First-principles data

When a 2D slab of LaScGeI2 is calculated with DFT-PBEsol (remark: doubtful: the gap is so narrow that the bands may be crossed or inverted), the calculated minimum vertical band gap is 0.444 eV.